Q: What does HSE06 hybrid DFT give for Rb3LiPb4 (Cmcm, No. 63)?
A: The computed least direct gap is 0.84 eV, the computed band gap with spin-orbit coupling is 0.65 eV and the computed least direct gap with spin-orbit coupling is 0.79 eV.

Q: What does HSE06 hybrid DFT give for CsTlFeBr4 (P21/m, No. 11)?
A: The computed least direct gap is 3.53 eV and the computed band gap with spin-orbit coupling is 3.48 eV.

Q: What does r2SCAN+rVV10 give for Cs2OsS4 (P21/m, No. 11)?
A: The computed least direct gap is 0.71 eV and the computed band gap with spin-orbit coupling is 0.63 eV.

Task: estimate the HSE06 hybrid DFT result for SrUNbO6 (P-31c, No. 163).
Answer: computed least direct gap 3.37 eV

Task: estimate the HSE06 hybrid DFT result for CaBiMnO5 (P21/c).
Answer: computed least direct gap 2.74 eV and computed band gap with spin-orbit coupling 2.65 eV

Task: estimate the GW (G0W0@r2SCAN) result for NbF4 (I4/mmm, No. 139).
Answer: computed least direct gap 3.38 eV, computed band gap with spin-orbit coupling 3.17 eV, quasiparticle weight at valence top 0.72 and quasiparticle weight at conduction bottom 0.74

Q: What does HSE06 hybrid DFT give for NaErSi2O6 (C2/c) (remark: 4f levels left out)?
A: The computed least direct gap is 6.79 eV.

Task: estimate the HSE06 hybrid DFT result for KLiAg2Cl4 (I222).
Answer: computed least direct gap 3.84 eV and computed band gap with spin-orbit coupling 2.71 eV

Task: estimate the HSE06 hybrid DFT result for Cs3Na2NpCl9 (P-3m1, No. 164).
Answer: computed least direct gap 2.63 eV

Q: What does HSE06 hybrid DFT give for SrLaAuSe3 (Cmcm, No. 63)?
A: The computed least direct gap is 2.07 eV, the computed band gap with spin-orbit coupling is 1.97 eV and the computed least direct gap with spin-orbit coupling is 1.97 eV.

Q: What does HSE06 hybrid DFT give for La(SO4)Cl (P21/c, No. 14)?
A: The computed least direct gap is 6.50 eV and the computed band gap with spin-orbit coupling is 6.43 eV.

Task: estimate the r2SCAN+rVV10 result for Cs2CuBr7 (I4/mmm).
Answer: computed least direct gap 0.62 eV